DFT results

Q: What does DFT-r2SCAN give for the neutral point defect V_W in tetragonal W2B (tungsten hemiboride) (No. 140) (24-atom supercell)?
A: The electronic density of states near the Fermi level (within about 0.4 eV) is 0.459 states/eV per atom.